DFT results

Formula  System  Method  Remark  Result
amorphous Ga-Zn oxide (Ga:Zn = 1:2)  O vacancy holding one H (charge 0; as H on metal; the missing O was bonded to 2 Ga and 1 Zn; nearest metals Zn at 1.7 Å, Ga at 2.1 Å, Ga at 2.1 Å, Ga at 3.4 Å and Zn at 3.4 Å)  r²SCAN  not checked against measurements; a learned potential made the glass; it may ionize in a larger cell; this form is never the stable one in HSE06  rms EPR linewidth ΔB_rms (whole pattern, In, Ga and H hyperfine structure) 128.3 mT; rms width of the whole ESR spectrum from In, Ga and H hyperfine coupling with the dominant nucleus omitted 15.4 mT; PR_spin (fraction of cell, ≈160 atoms) 0.036
Ga-Zn-O in the amorphous phase (Ga:Zn at. ratio 1:5)  O vacancy holding one H (charge 0; as H on metal; the missing O was bonded to 1 Ga and 2 Zn; nearest metals Ga at 1.6 Å, Zn at 1.9 Å, Zn at 1.9 Å, Zn at 2.9 Å and Ga at 3.2 Å)  LAK on r2SCAN geometries  not checked against measurements; a learned potential made the glass; it may ionize in a larger cell; this form is never the stable one in HSE06  rms EPR linewidth ΔB_rms (whole pattern, In, Ga and H hyperfine structure) 73.2 mT; rms width of the whole ESR spectrum from In, Ga and H hyperfine coupling with the dominant nucleus omitted 3.7 mT; PR_spin (fraction of cell, ≈150 atoms) 0.056